VN (space group P63mc), +1% biaxial strain in the (0001) plane by PBE => density of states at the Fermi level 0.524 states/eV per atom, mean Fermi velocity ⟨vF⟩ 2.245 10⁵ m/s, strain-induced change in total energy 1.857 meV atom⁻¹, half-trace of the in-plane stress tensor (compression negative) 2.626 GPa
NiPdSi2 (space group P21) by PBEsol => density of states at the Fermi level 0.260 states/eV per atom
AsGa2AlP4 (space group P-4m2), on the lattice of InGa2AlP4 by BLYP => density of states at the Fermi level 0.036 states/eV per atom
La-Y-Pt-Ga compound LaYPt4Ga4 (space group No. 99), +2% biaxial strain in the (001) plane, other dimensions held by r2SCAN (remark: doubtful) => density of states at the Fermi level 0.604 states/eV per atom
RuSi2 (ruthenium silicide) (space group No. 225), on the lattice of NiSi2 by r2SCAN => density of states at the Fermi level 0.658 states/eV per atom, mean Fermi velocity ⟨vF⟩ 6.043 10⁵ m/s
Si7C (space group No. 156), -1.6% uniaxial strain along [11-20] by GFN1-xTB (tight binding) (remark: doubtful: this method may have relaxed the cell to another structure than the given one) => density of states at the Fermi level 0.026 states/eV per atom, strain-induced change in total energy -8.953 meV atom⁻¹, uniaxial normal stress (compression negative) 1.471 GPa
GeSb (space group No. 225) by PW91 => density of states at the Fermi level 0.521 states/eV per atom, mean Fermi velocity ⟨vF⟩ 14.16 10⁵ m/s
MnTe (space group Fm-3m) by r2SCAN (remark: not the ground state) => density of states at the Fermi level 0.370 states/eV per atom, mean Fermi velocity ⟨vF⟩ 6.496 10⁵ m/s, spin polarization near the Fermi level 13.86 %, maximum site-projected spin moment 4.379 Bohr magnetons; vs expt.: MnTe (NiAs type, P63/mmc): ordered moment = 5 μB (for Mn)
WTaCN (space group No. 8) by rVV10 => density of states at the Fermi level 0.088 states/eV per atom
TaGeSi (space group No. 107), +1% uniaxial strain along [110] by r2SCAN => density of states at the Fermi level 0.263 states/eV per atom, mean Fermi velocity ⟨vF⟩ 8.441 10⁵ m/s, strain-induced change in total energy 1.813 meV atom⁻¹, uniaxial normal stress (compression negative) 3.713 GPa
WReO6 (tungsten rhenium oxide) (space group No. 123) by PBEsol => density of states at the Fermi level 0.159 states/eV per atom
NaCuInGaO4 (space group P3m1) by PBE+rVV10L => density of states at the Fermi level 0.164 states/eV per atom